Calculations on cleavage along the (100) plane of cubic Ru1 Ti1 (space group Pm-3m) (cleaved between atomic layers 1.53 Å apart, one surface Ti-terminated and the other Ru-terminated) with DFT-r2SCAN (remark: not checked against measurements; r2SCAN probably overstates the clean faces' magnetism) yield a relaxed work of separation W_sep in the 1×1 surface cell (both surfaces combined) of 6.31 J/m^2, a rigid W_sep (both faces together, unrelaxed) of 6.97 J/m^2, a σ_max of the rigid traction–separation curve of 43.6 GPa, a crack opening at the maximum of the traction–separation curve of 0.6 Å and an unrelaxed cleavage energy per broken bond of 0.68 eV.
With HSE06 on r²SCAN geometries, we obtain for cleavage along the (210) plane of cubic LiF (lithium fluoride) (space group Fm-3m) (cleavage plane with 0.89 Å layer spacing, identical Li,F terminations, 3.99 × 8.92 Å reconstructed surface cell) (remark: not checked against measurements) a relaxed W_sep (two-surface total, lowest-energy r2SCAN geometry found) of 0.961 J/m^2.
With PBEsol on rescaled r²SCAN geometries, we obtain for cleavage along the (10-11) plane of hexagonal Mg (elemental magnesium) (space group P6_3/mmc) (cleaved between atomic layers spaced 2.02 Å apart) (remark: not checked against measurements) a relaxed work of separation W_sep in the 1×1 surface cell (both surfaces combined) of 1.432 J/m^2, a rigid W_sep (both faces together, unrelaxed) of 1.438 J/m^2 and a σ_max of the rigid traction–separation curve (estimated at the r²SCAN peak position) of 7.63 GPa.
Calculations on cleavage on the (100) plane of CuPd (space group Pm-3m) (cut between atomic planes 1.49 Å apart, with Cu outermost on one side and Pd on the other) with PBEsol on rescaled r²SCAN geometries (remark: not checked against measurements) yield a relaxed work of separation W_sep in the 1×1 surface cell (both surfaces combined) of 4.05 J/m^2, a rigid W_sep (both faces together, unrelaxed) of 4.08 J/m^2 and a σ_max of the rigid traction–separation curve (estimated at the r²SCAN peak position) of 25.6 GPa.
With DFT-r2SCAN, we obtain for brittle cleavage along a (111) sheet of Bi solutes occupying Ir lattice sites in cubic Ir (iridium) (space group Fm-3m) (Γ_Bi = 3.91 nm⁻² (1 per 4 primitive 2D cells), cell charge q = 0, cleaved between atomic planes spaced by 2.22 Å) (remark: not checked against measurements) a relaxed W_sep (total for the two surfaces) of 2.77 J/m^2.
With r²SCAN+rVV10 on r²SCAN geometries, we obtain for cleavage through a sheet of Sn on Cu sites in the (111) plane of Cu (space group Fm-3m) (2.01 Sn per nm² or 1 per 9 primitive cells of the plane, neutral cell, cut between atomic planes 2.06 Å apart) (remark: not checked against measurements) a relaxed W_sep (total for the two surfaces) of 3.22 J/m^2.
Calculations on brittle cleavage along a (0001) sheet of Zr solutes occupying Ru lattice sites in hexagonal Ru (elemental ruthenium) (space group P6_3/mmc) (Γ_Zr = 3.95 nm⁻² (1 per 4 primitive 2D cells), cell charge q = 0, cleaved between atomic planes spaced by 2.13 Å) with RPBE on rescaled r²SCAN geometries (remark: not checked against measurements) yield a relaxed W_sep (total for the two surfaces) of 4.35 J/m^2.
With HSE06 on r²SCAN geometries, we obtain for cleavage on the (111) plane of ZnSe (space group F-43m) (cut between atomic planes 2.45 Å apart, with Zn outermost on one side and Se on the other) (remark: not checked against measurements; may depend on the slab's thickness) a relaxed work of separation W_sep in the 1×1 surface cell (both surfaces combined) of 2.60 J/m^2.
With PBEsol on rescaled r²SCAN geometries, we obtain for cleavage along the (100) plane of cubic VC (vanadium(IV) carbide) (space group Fm-3m) (interlayer spacing 2.07 Å at the cut, mixed V/C termination on both faces) (remark: not checked against measurements) a relaxed work of separation W_sep in the 1×1 surface cell (both surfaces combined) of 3.03 J/m^2, a rigid W_sep (both faces together, unrelaxed) of 3.85 J/m^2 and a σ_max of the rigid traction–separation curve (estimated at the r²SCAN peak position) of 35.6 GPa.
With rev-vdW-DF2 on rescaled r²SCAN+rVV10 geometries, we obtain for cleavage along the (0001) plane of rhombohedral Sb2Te3 (diantimony tritelluride) (space group R-3m) (tetradymite structure, cleaved between atomic planes 2.98 Å apart, Te-terminated on both sides) (remark: not checked against measurements) a relaxed work of separation W_sep in the 1×1 surface cell (both surfaces combined) of 0.318 J/m^2, a rigid W_sep (both faces together, unrelaxed) of 0.317 J/m^2 and a maximum of the rigid traction-separation curve, estimated at the opening of the r2SCAN+rVV10 maximum of 1.11 GPa.
Calculations on cleavage on the (110) plane of TiSi2 (space group Cmcm) (C49 structure, axes a < c < b, cut between atomic planes 0.70 Å apart, with Ti outermost on both sides) with RPBE on rescaled r²SCAN geometries (remark: not checked against measurements) yield a relaxed work of separation W_sep in the 1×1 surface cell (both surfaces combined) of 3.33 J/m^2, a rigid W_sep (both faces together, unrelaxed) of 3.78 J/m^2 and a σ_max of the rigid traction–separation curve (estimated at the r²SCAN peak position) of 25.9 GPa.
Calculations on cleavage along the (110) plane of cubic PbSe (lead monoselenide) (space group Fm-3m) (interlayer spacing 2.18 Å at the cut, mixed Pb/Se termination on both faces) with PBEsol on rescaled r²SCAN geometries (remark: not checked against measurements) yield a relaxed work of separation W_sep in the 1×1 surface cell (both surfaces combined) of 0.882 J/m^2, a rigid W_sep (both faces together, unrelaxed) of 1.143 J/m^2 and a σ_max of the rigid traction–separation curve (estimated at the r²SCAN peak position) of 7.23 GPa.
With PBEsol on rescaled r²SCAN geometries, we obtain for brittle cleavage along a (100) sheet of Nb solutes occupying Mo lattice sites in cubic Mo (molybdenum) (space group Im-3m) (Γ_Nb = 2.52 nm⁻² (1 per 4 primitive 2D cells), cell charge q = 0, cleaved between atomic planes spaced by 1.58 Å) (remark: not checked against measurements; may be of another magnetic state) a relaxed W_sep (total for the two surfaces) of 7.03 J/m^2.
With PBEsol on rescaled r²SCAN geometries, we obtain for cleavage along the (01-12) plane of trigonal Al3 Pd2 (space group P-3m1) (Ni2Al3-type, both surfaces terminated by Pd and Al, cut at an interlayer spacing of 1.93 Å) (remark: not checked against measurements; the indices depend on the axes' setting, which may be turned 180° about c from the usual one) a relaxed work of separation W_sep in the 1×1 surface cell (both surfaces combined) of 3.35 J/m^2, a rigid W_sep (both faces together, unrelaxed) of 3.45 J/m^2 and a σ_max of the rigid traction–separation curve (estimated at the r²SCAN peak position) of 22.3 GPa.
Calculations on brittle cleavage along a (0001) sheet of Ta solutes occupying Co lattice sites in hexagonal Co (cobalt metal) (space group P6_3/mmc) (Γ_Ta = 4.78 nm⁻² (1 per 4 primitive 2D cells), cell charge q = 0, cleaved between atomic planes spaced by 1.98 Å) with r²SCAN+rVV10 on rescaled PBEsol geometries (remark: not checked against measurements) yield a relaxed W_sep (total for the two surfaces) of 5.10 J/m^2.
Calculations on cleavage along the (111) plane of cubic ZnTe (zinc telluride) (space group F-43m) (stepped fracture surface, in-plane cell vectors of 8.65 and 8.65 Å at 60° to each other) with PBEsol on rescaled r²SCAN geometries (remark: not checked against measurements; may depend on the slab's thickness) yield a relaxed W_sep (two-surface total, lowest-energy r2SCAN geometry found) of 0.859 J/m^2.
With PBEsol on rescaled r²SCAN geometries, we obtain for cleavage along the (101) plane of tetragonal TiAl3 (titanium trialuminide) (space group I4/mmm) (D0₂₂, stepped cut, in-plane cell 5.06 Å × 7.40 Å at 73°) (remark: not checked against measurements; may be of another magnetic state) a relaxed W_sep (two-surface total, lowest-energy r2SCAN geometry found) of 3.89 J/m^2.
With HSE06 on r²SCAN geometries, we obtain for cleavage along the (001) plane of tetragonal Bi2O2Se (bismuth oxyselenide) (space group I4/mmm) (anti-ThCr2Si2-type structure, a cut that shares one atomic plane's atoms between the two sides, with O outermost on both sides) (remark: not checked against measurements; the clean faces are a reconstruction, which may need heat to form; may depend on the slab's thickness) a relaxed work of separation W_sep in the 1×1 surface cell (both surfaces combined) of 2.21 J/m^2.
With HSE06 on r²SCAN geometries, we obtain for cleavage on the (110) plane of CaO (space group Fm-3m) (with a stepped cut in a cell of 4.79 × 6.78 Å) (remark: not checked against measurements) a relaxed W_sep (two-surface total, lowest-energy r2SCAN geometry found) of 2.32 J/m^2.
With RPBE on rescaled r²SCAN geometries, we obtain for cleavage along the (111) plane of cubic Pt3 Ti1 (space group Pm-3m) (L1₂, split between two mixed Pt+Ti planes spaced 2.26 Å apart) (remark: not checked against measurements) a relaxed work of separation W_sep in the 1×1 surface cell (both surfaces combined) of 2.91 J/m^2, a rigid W_sep (both faces together, unrelaxed) of 3.21 J/m^2 and a σ_max of the rigid traction–separation curve (estimated at the r²SCAN peak position) of 26.1 GPa.
Calculations on cleavage along the (100) plane of cubic CdTe (cadmium(II) telluride) (space group F-43m) (6.55 Å × 6.55 Å simulation cell, separated along a stepped cut) with HSE06 on r²SCAN geometries (remark: not checked against measurements; the clean faces are a reconstruction, which may need heat to form; may depend on the slab's thickness) yield a relaxed W_sep (two-surface total, lowest-energy r2SCAN geometry found) of 0.651 J/m^2.
With DFT-r2SCAN, we obtain for cleavage along the (0001) plane of hexagonal Al3 Ir1 (space group P6_3/mmc) (Na3As-type, stepped cleavage surface, 8.53 × 8.53 Å in-plane cell at an inter-axis angle of 60°) (remark: not checked against measurements; r2SCAN probably overstates the clean faces' magnetism; may depend on the slab's thickness) a relaxed W_sep (two-surface total, lowest-energy r2SCAN geometry found) of 2.69 J/m^2.
Calculations on cleavage along the (100) plane of cubic ScN (scandium(III) nitride) (space group Fm-3m) (interlayer spacing 2.25 Å at the cut, mixed Sc/N termination on both faces) with PBEsol on rescaled r²SCAN geometries (remark: not checked against measurements) yield a relaxed work of separation W_sep in the 1×1 surface cell (both surfaces combined) of 2.66 J/m^2, a rigid W_sep (both faces together, unrelaxed) of 2.72 J/m^2 and a σ_max of the rigid traction–separation curve (estimated at the r²SCAN peak position) of 22.1 GPa.
With r²SCAN+rVV10 on r²SCAN geometries, we obtain for cleavage along the (10-10) plane of hexagonal TiB2 (titanium diboride) (space group P6/mmm) (AlB2 prototype, cleaved along a stepped path in a 3.02 Å by 6.45 Å cell) (remark: not checked against measurements; r2SCAN probably overstates the clean faces' magnetism) a relaxed W_sep (two-surface total, lowest-energy r2SCAN geometry found) of 9.22 J/m^2.
Calculations on cleavage along the (111) plane of cubic MgO (magnesium monoxide) (space group Fm-3m) (cleaved between atomic layers 1.21 Å apart, one surface O-terminated and the other Mg-terminated) with r²SCAN+rVV10 on r²SCAN geometries (remark: not checked against measurements; may depend on the slab's thickness) yield a relaxed work of separation W_sep in the 1×1 surface cell (both surfaces combined) of 12.05 J/m^2 and a rigid W_sep (both faces together, unrelaxed) of 12.83 J/m^2.
With r²SCAN+rVV10 on r²SCAN geometries, we obtain for cleavage along the (111) plane of tetragonal TiO2 (titanium(IV) oxide) (space group P4_2/mnm) (rutile structure, corrugated cleavage with 0.24 Å interlock, O termination on both fracture faces) (remark: not checked against measurements; may depend on the slab's thickness; the clean faces are a reconstruction, which may need heat to form) a relaxed work of separation W_sep in the 1×1 surface cell (both surfaces combined) of 3.05 J/m^2.